| Compound | Symmetry | System | Functional | Remark | Result | experimental value |
|---|---|---|---|---|---|---|
| pseudowollastonite-type SrSiO3 | - | - | r²SCAN | without LO-TO splitting | highest Γ-point phonon frequency 1149 cm-1 | - |
| ringwoodite (Mg2SiO4) | - | ε_biax = +3% in the (110) plane, all other strains zero | r2SCAN+D4 | - | static k value 8.6 | unstrained Mg2SiO4 (forsterite, Pnma): static permittivity = 6.2 (at 1 MHz) |
| FrRbCu2Te2 | C2/m, #12 | - | HSE | - | highest zone-center phonon frequency of the computed cell 160.6 cm-1 | - |
| LaScMo10 | I4/mmm, #139 | - | r2SCAN+D3(BJ)-ATM | - | atomic volume 16.8 Å^3/atom | - |
| Nb2PtAl3 | Cmmm, #65 | +2% (001) biaxial strain | HISS | - | density of states within about 0.2 eV of the Fermi energy 0.278 states/eV per atom; strain energy E_s 6.671 meV/atom; average of the two in-plane principal stresses (tension taken as positive) 3.996 GPa | - |
| Sc4GaN5 | Immm, #71 | - | HSE | - | atomic volume 10.9 Å^3/atom | - |
| ZrVWSi6 | Fmm2 | - | PET-MAD-S 1.6 (machine-learned potential) | - | lowest optical-branch frequency at the BZ center (negative for an imaginary mode) 123.8 cm-1 | - |
| Mg3Cu4Al | P4/mmm, #123 | cell parameters taken from Mg3Rh4Al | HSE | - | density of states within about 0.2 eV of the Fermi energy 0.216 states/eV per atom | - |
| wurtzite GaAs | P63mc | +2.25% shear strain between [0001] and [11-20] | LDA | - | strain energy E_s 1.241 meV/atom; shear stress 0.793 GPa | - |
| MgZrN2 | R-3m, #166 | -3% (0001) biaxial strain | r²SCAN | doubtful: two programs disagree under PBEsol | c-axis lattice thermal conductivity at 300 K 17.35 W/(m K) | - |
| Cd4SnSe5 | I4/mmm | +1% uniaxial strain along [110] | MS1 | - | density of states within about 0.2 eV of the Fermi energy 0.156 states/eV per atom | - |
| Ga5As4Sb | Imm2 | - | GFN1-xTB (tight binding) | - | lowest optical-branch frequency at the BZ center (negative for an imaginary mode) 34.99 cm-1 | - |
| Nb2Pt | I4/mcm, #140 | at 3 GPa | TASK | - | density of states within about 0.2 eV of the Fermi energy 0.804 states/eV per atom | - |
| Mg2TaO3 | P-3m1, #164 | - | r²SCAN | - | atomic volume 9.7 Å^3/atom | - |
| NaRhF6 | R-3, #148 | - | r²SCAN | - | lowest optical-branch frequency at the BZ center (negative for an imaginary mode) -42.68 cm-1 | - |
| TaNi2Ga | P4/mmm, #123 | cell parameters taken from VNi2Ga | HISS | - | density of states within about 0.2 eV of the Fermi energy 0.490 states/eV per atom; average Fermi velocity 6.121 10⁵ m/s | - |
| GePb5C2 | R3m, #160 | - | HSE | - | computed band gap 0.00 eV | - |
| InGa4P5 | R3m | -1% uniaxial strain along [0001] | r²SCAN | without LO-TO splitting | highest Γ-point phonon frequency 394 cm-1 | - |
| MgHg2ZnTe4 | P3m1, #156 | - | evGW0@r2SCAN | - | computed minimum vertical band gap 0.888 eV | - |
| Mn2FeAl3 | P4/mmm | - | PBEsol+DMFT | - | maximum dynamically screened moment of a d shell in the paramagnetic state 2.130 μ_B; max. instantaneous d moment 2.670 μ_B | - |
| W2ZnO4 | Fd-3m, #227 | ε_biax = -2.25% in the (111) plane, all other strains zero | HSE | - | computed band gap 0.00 eV | - |
| HfTiTe4 | I-4m2, #119 | - | LDA | - | atomic volume 27.2 Å^3/atom | - |
| TiGeO4 | Pmc2_1, #26 | - | GGA-PBEsol | - | computed minimum vertical band gap 2.931 eV | - |
| TaRh4Al5 | P4/mmm, #123 | cell parameters taken from TaNi4Al5 | HISS+SOC | - | density of states within about 0.2 eV of the Fermi energy 0.213 states/eV per atom | - |
| h-TiAl2 | - | applied [100]–[001] shear of +6.75% | GGA-PBEsol | - | density of states within about 0.2 eV of the Fermi energy 0.443 states/eV per atom; strain energy E_s 22.69 meV/atom; shear stress 6.981 GPa | - |
| Pt3Te2 | R32, #155 | - | MS-B86bl | - | atomic volume 20.8 Å^3/atom | - |
| Cs5AuCl4 | I4/mmm, #139 | - | GGA-PBEsol | - | m_e* 0.43 m_e | - |
| MnHgS2 | Pmc2_1, #26 | - | LDA | not the ground state; doubtful: it includes the strain energy of another functional's geometry | formation enthalpy -0.19 eV atom⁻¹ | - |
| GaSbO4 | P2_1/c, #14 | - | GGA-PBEsol | - | formation enthalpy -1.66 eV atom⁻¹ | - |
| BeZn3S4 | P-43m | - | LDA | - | mean electronic dielectric constant ε_∞ 5.988; long-wavelength refractive index n_∞ averaged over polarisation directions 2.447; birefringence Δn (n_e − n_o) 0.000 | - |
| 2H-VSe2 | P63/mmc | - | rVV10 | - | formation enthalpy -0.64 eV atom⁻¹ | - |
| VHf2NbC4 | Cmmm | - | PET-MAD-S 1.6 (machine-learned potential) | - | atomic volume 11.3 Å^3/atom | - |